{"compound": "orthorhombic Hf0.5Zr0.5O2(100) on amorphous SiO2", "system": "Zr atom (bonded to 1 H at 2.02 Å and 6 O at 2.15 to 2.33 Å; bonded to the added H; 1.5 Å into the orthorhombic Hf0.5Zr0.5O2 from the interface) at an O vacancy with added H (charge 0; spin moment 1 μB; 0.7 Å into the orthorhombic Hf0.5Zr0.5O2 from the interface) in a stack", "method": "r2SCAN ΔSCF on HSE06 geometries", "remark": "atoms' shifts narrowly missed their lab check; one small model of the interface; the alloy is an ordered stand-in; the mean of any spin-split line", "Zr 3d CLS vs. the same atom with the defect absent [eV]": -1.37}